Calculated properties

- a-GaZnO (Ga:Zn = 2:1), Ga atom (with a share of the trapped electrons; neighbours O at 1.83, 1.86 and 1.91 Å; nearest metal Zn at 2.49 Å; 1.57 Å from the defect) at an O vacancy (charge 0; the missing O was bonded to 2 Ga and 1 Zn; nearest metals Ga at 1.5 Å, Ga at 1.6 Å, Zn at 1.6 Å, Zn at 3.7 Å and Ga at 3.8 Å): r2SCAN ΔSCF (remark: not checked against measurements; a learned potential made the glass) ΔBE(Ga 2p) relative to the Ga mean in the defect-free film -0.25 eV
- bare WC(0001), ending in W, ordered monolayer of the thiol C8H18S (R-SH → RS* + ½ H2, R = octyl): rev-vdW-DF2 (remark: not checked against measurements; a small difference, which magnifies errors) reaction energy per additional molecule as coverage goes from 3.90 to 4.55 nm⁻² (negative if favourable) -2.6 eV, reaction energy per additional molecule as coverage goes from 4.55 to 5.47 nm⁻² (negative if favourable) -1.1 eV
- monoclinic hafnium oxide, (Lu_Hf–Lu_Hf) defect complex, net spin moment: 1 μB for charge -1, 0 μB for charge -2, metastable defect configuration for charge -2: HSE06 + one-dimensional multiphonon theory (remark: one charge is never the lowest (negative U); the pair isn't bound at some charges; the host also self-traps holes; from an extrapolated curve; near or past the s-wave limit, so it only shows fast capture; such values missed their lab check badly, and real capture can be far faster) direct MPE hole capture cross section at room temperature (initial charge -2) 4.8e-12 cm², direct MPE hole capture cross section at 150 K (initial charge -2) 1.1e-11 cm², direct MPE hole capture cross section at 450 K (initial charge -2) 2.8e-12 cm², Cp (300 K, direct multiphonon capture, defect charge q = -2 before capture) 3.2e-05 cm³/s, apparent activation energy Eσ for hole capture at charge -2, from the cross-section near 300 K -0.03 eV
- clean GaAs(110), C atom (bonded to H and 2 C) of intact adsorbed hexafluoroacetylacetone (enol), adsorbed at an areal density of 0.74/nm²: HSE06 ΔSCF on r2SCAN+rVV10 geometries (remark: its lab check passed, but had no case like this) BE(C 1s) relative to E_vac of the surface prior to adsorption (single-line experimental calibration) 289.03 eV
- AlN in the flat-layer P6_3/mmc-type hexagonal structure (planarity imposed), cation sites 6.25% occupied by Si and 2.08% vacant for charge neutrality, pinned to the wurtzite polymorph's (0001) surface mesh, biaxial in-plane strain of +2%, cation disorder from a single Al₄₄Si₃N₄₈ SQS: r2SCAN+rVV10 average Bader charge of Al 2.53 e, average Bader charge of Si 3.19 e, average Bader charge of N -2.52 e
- reaction Rh(hfac)(CO)₂* → Rh(CF₃C(O)CC(CF₃)O)(CO)₂* + H* on Rh(211) precovered with 4.5 Si per nm², 1.78 nm² cell, hfac: hexafluoroacetylacetonate: rev-vdW-DF2 (remark: this method missed its lab check on clean surfaces' barriers) activation energy from the adsorbed reactant 0.84 eV, ETS relative to the gas-phase reactant -2.56 eV
- ferroelectric o-phase (Pca21) HfO₂ (111) layer between two grounded Ru (0001) contacts, 6 cation planes thick, hcp Ru strained to fit the film, abrupt single-domain model, polarization counted from cubic fluorite, with 1 O added for each outermost cation at its top interface: PBEsol with a finer k-mesh on r2SCAN+rVV10 geometries (remark: not checked against measurements) [E(P↑) − E(P↓)]/A -0.48 J/m²
- zircon (ZrSiO₄), Y_Zr, net charge +1, spin quantum number 1, approx. C1 local symmetry: PBEsol on HSE06 geometries total spin population on the O atoms 2.06 electrons, total spin population on the Si atoms -0.02 electrons, total spin population on the Y atoms 0.00 electrons, total spin population on the Zr atoms -0.04 electrons
- bare α-quartz SiO₂(0001), closed by siloxane bridges, intact adsorbed AlMe2(OiPr), adsorbed at an areal density of 0.70/nm²: r2SCAN on r2SCAN+rVV10 geometries adsorbate-induced VL shift vs. the surface before adsorption -0.47 eV
- Si₃N₄ (amorphous, with F and NH, rearranged), one impact of a neutral 25 eV Br atom, normal incidence at 0 K, aimed 0.1 Å off the highest Si, the path missing an F 0.6 Å above the top by 0.69 Å and an Si 0.8 Å below the top by 0.10 Å: r2SCAN molecular dynamics (remark: not checked against measurements; one trajectory, not a mean; a learned potential made the glass) relaxed depth of the retained Br under the host's uppermost atom, negative when above -0.9 angstrom, number of the slab's bonds left broken between the atoms that remain, after relaxing 4, count of newly formed bonds among the remaining slab atoms after relaxation 3
- InGaZnO4 (R3m) with Y on 11.1% of the Ga sites (1.4×10²¹ cm⁻³), crystal with Ga and Zn in separate layers, periodic array of neutral dopants, at the undoped r2SCAN lattice: r2SCAN (remark: not checked against measurements) average linear lattice strain if the cell were allowed to relax 0.605 %, strain along the c axis if the cell were allowed to relax 0.587 %, basal-plane strain upon cell relaxation 0.614 %, Δa/a per unit doping concentration 4.44 Å^3, calculated lattice-strain contribution to the doping-induced band gap change -0.070 eV
- gaseous C3F6, name: hexafluoropropene: G0W0@ωB97X-D3(BJ)//ωB97X-D3(BJ) (remark: not checked against measurements) binding energy of occupied level 16, counted from the highest, with levels of like energy grouped 39.0 eV, binding energy of occupied level 17, counted from the highest, with levels of like energy grouped 39.6 eV, binding energy of occupied level 19, counted from the highest, with levels of like energy grouped 41.2 eV
- breakdown of CCH₂CHCCCHCHC already adsorbed on iridium (100) into CH₂CHCCCHCHC* and adsorbed C: harmonic transition-state theory on rev-vdW-DF2 (remark: this method missed its lab check on barriers) log10 kf(200 °C) in s⁻¹ -3.7, log10 kf(300 °C) in s⁻¹ -0.8, log10 kf(400 °C) in s⁻¹ 1.3, log10 of the reverse rate coefficient in s⁻¹ per surface site at 300 °C, for unit coverages of the reacting species -4.8
- amorphous La2O3, reaction La-O + HCl → La-Cl + H-O of one molecule with one La-O bond, at one 2.82 Å bond picked as typical, with the attacked La bonded to 6 O, and the leaving O to 5 La at angles of 81°, 85°, 93° and 175° to the bond: PBE0-D3(BJ) on r2SCAN+rVV10 geometries (remark: the same calculation in r2SCAN+rVV10 missed its lab check on reaction energies; a learned potential made the glass; other bonds change too; the search is unsure in glasses with a metal; the molecule falls apart with no barrier; the attacked bond doesn't fully break) product-state energy with the free molecule plus empty glass as the zero of energy (negative = more stable) -1.94 eV
- ordered Hf₀.₅Zr₀.₅O₂ in No. 4, Ba_Zr, atomically ordered alloy: r2SCAN with HSE06 band edges + a polaron self-interaction correction (remark: a charge may not be stable; such peaks were too low in GaN) peak photon energy emitted if electron capture by the -1 charge state is radiative 2.93 eV
- amorphous In-Zn oxide (In:Zn = 5:1), O atom (neighbours Zn at 1.90 Å (which has 4 O), In at 2.09 Å (6 O), In at 2.22 Å (6 O)), defect-free, quenched sample 6, 1 eV broadening, energy scale calibrated to ZnO's measured peak: LAK with a full core hole on r2SCAN geometries (remark: such values missed their lab check; a learned potential made the glass) X-ray absorption onset E_onset at the O K edge (0.25 Mb criterion) 530.96 eV, normalized first moment of the O K-edge XAS spectrum over 528–548 eV 538.02 eV, position of the 1st of 3 absorption peaks at the O K edge 533.4 eV, energy position of oxygen K-edge XANES peak 2 of 3 536.4 eV, O K-edge XANES peak position (peak 3 of 3) 538.9 eV
- I41/amd TiO₂ (anatase) as a freestanding (100) slab 8 cation layers thick, 2×1 supercell, 3 × (O adsorbed as peroxide) per 72 Å² cell on each surface: r2SCAN+rVV10 (remark: not checked against measurements) layer-averaged cation Bader charge (cation layer 1 from the surface, mean of top and bottom) 2.27 e, layer-averaged cation Bader charge (cation layer 2 from the surface, mean of top and bottom) 2.33 e, layer-averaged cation Bader charge (cation layer 3 from the surface, mean of top and bottom) 2.36 e, layer-averaged cation Bader charge (cation layer 4 from the surface, mean of top and bottom) 2.36 e
- h-boron nitride, (O_N–O_N) defect complex, at the measured lattice, charge 0, atom: B with 1 O at 1.36 Å, 1 N at 1.51 Å and 1 B at 1.70 Å, 1.4 Å from the defect: PBEsol ΔSCF on r2SCAN geometries (remark: such values missed their lab check, which had only other elements) B 1s core-level shift relative to the perfect crystal 0.22 eV
- Al(N(CH3)2)I2 adsorbed on Al/Cu-terminated θ-CuAl2(101): r2SCAN+rVV10//rev-vdW-DF2 (remark: the same calculation in rev-vdW-DF2 missed its lab check on binding energies) adsorption Gibbs free energy ΔG_ads(T, p) at T = 200 °C and p = 10 Pa, harmonic approximation -1.11 eV, adsorption Gibbs free energy ΔG_ads(T, p) at T = 300 °C and p = 10 Pa, harmonic approximation -0.81 eV, adsorption Gibbs free energy ΔG_ads(T, p) at T = 400 °C and p = 10 Pa, harmonic approximation -0.52 eV
- Re_6 cluster on the clean TiC(100) surface, lowest-energy isomer identified, without surface reaction: RPBE (remark: the same calculation in r2SCAN+rVV10 missed its lab check) Eb/n relative to isolated adatoms (positive = attractive) 1.49 eV, detachment energy of one atom to an isolated adatom 2.45 eV, E_f/atom, referenced to the bulk metal 1.57 eV, binding energy per atom relative to free atoms (positive = bound) 5.48 eV, energy cost of dividing into two surface-bound clusters with 4 and 2 atoms 2.65 eV, energy cost of dividing into two surface-bound clusters with 3 and 3 atoms 4.58 eV
- thermal ALD MoSi₂ from MoI₄ + SiH₃CH₃ (in that order) on Mo/Si-terminated tetragonal MoSi₂(110), doses: 10 Pa for 2 s then 100 Pa for 10 s, with 5 s purges: a mean-field microkinetic model on optB88-vdW//rev-vdW-DF2 (worse than guessing on published processes) (remark: this model missed its lab check; growth from the precursor alone may be false; saturation is unsure, as dense layers rebuild the surface; no growth of MoSi2, with solid C favoured; that may be false, as this functional puts deposition too far uphill) net Mo deposition per ALD cycle at 100 °C 0.00 atoms/nm², net Si deposition per ALD cycle at 100 °C 0.00 atoms/nm², net Mo deposition per ALD cycle at 200 °C 0.00 atoms/nm², net Si deposition per ALD cycle at 200 °C 0.00 atoms/nm², net Mo deposition per ALD cycle at 300 °C 0.00 atoms/nm², net Si deposition per ALD cycle at 300 °C 0.00 atoms/nm²
- PtSi (platinum silicide) in No. 62, free-standing [001] nanowire (d = 0.95 nm), 28 atoms per unit cell, composition Pt₁₄Si₁₄: RPBE on rescaled r2SCAN geometries (remark: not checked against measurements; partly reconstructed from the ideal cut) formation energy per atom relative to the parent bulk crystal at 0 K 0.542 eV atom⁻¹, energy relative to bulk, normalised to the nominal surface area (T = 0 K) 1.34 J/m²
- a-InGaO (In:Ga = 2:1), O atom (bonded to 4 In; 3.19 Å from the defect) at interstitial H (charge +1; as a hydroxyl; nearest metals In at 2.3 Å, Ga at 2.4 Å, Ga at 2.7 Å, In at 3.0 Å and In at 3.2 Å): r2SCAN (remark: not checked against measurements; a learned potential made the glass; without the cell's charged background, about 0.2 eV higher per unit of positive charge; with the core hole its sign may differ) initial-state O 1s core-level shift (CLS) from the mean O binding energy in the defect-free film 0.14 eV, defect-induced initial-state shift in the O 1s binding energy of the same atom 0.10 eV
- isolated Os adatom on Mo(110): PBEsol (remark: the same calculation in r2SCAN+rVV10 missed its lab check on barriers) adatom migration barrier for hopping in the most favourable direction 0.870 eV